First-principles data

Q: What does hybrid DFT (HSE06) give for MnMo2S4 (space group #12)?
A: The theoretical minimum direct band gap is 1.10 eV.

Task: estimate the hybrid DFT (HSE06) result for Ag2BeSnSe4 (space group #121).
Answer: theoretical minimum direct band gap 0.71 eV and theoretical band gap with SOC 0.62 eV

Task: estimate the hybrid DFT (HSE06) result for Hf2TiO6 (space group #136).
Answer: theoretical minimum direct band gap 4.36 eV and theoretical band gap with SOC 4.31 eV

Q: What does hybrid DFT (HSE06) give for SrTeO4 (space group #60)?
A: The theoretical minimum direct band gap is 4.46 eV, the theoretical band gap with SOC is 4.44 eV, the ρ is 5.01 g/cm³ and the energy above the convex hull of competing phases is -130 meV atom⁻¹.

Task: estimate the hybrid DFT (HSE06) result for K2GeSe3 (space group #2).
Answer: theoretical minimum direct band gap 2.77 eV

Q: What does r2SCAN+U give for ZnCoF6 (space group #148)?
A: The theoretical minimum direct band gap is 2.09 eV.

Task: estimate the DFT (r2SCAN) result for K2NiF4-type Rb2MgF4.
Answer: theoretical minimum direct band gap 7.46 eV

Task: estimate the hybrid DFT (HSE06) result for ilmenite CdSnO3 (space group R-3).
Answer: theoretical minimum direct band gap 2.91 eV, ρ 7.14 g/cm³ and energy above the convex hull of competing phases 5 meV atom⁻¹
Experimentally, CdSnO3 (R-3) has a band gap of 3.07 eV (ilmenite). Experimentally, CdSnO3 (perovskite type, Pnma) has a density of 7.615 g/cm³ (X-ray cell volume).

Task: estimate the r2SCAN+U result for BiNiO4 (space group #109).
Answer: theoretical minimum direct band gap 0.30 eV and theoretical band gap with SOC 0.33 eV

Q: What does hybrid DFT (HSE06) give for LiLa2RuO6 (space group #14)?
A: The theoretical minimum direct band gap is 2.55 eV.

Q: What does hybrid DFT (HSE06) give for K2ZrSe3 (space group #36)?
A: The theoretical minimum direct band gap is 2.28 eV.

Task: estimate the hybrid DFT (HSE06) result for AgCrF4 (space group #14).
Answer: theoretical minimum direct band gap 4.02 eV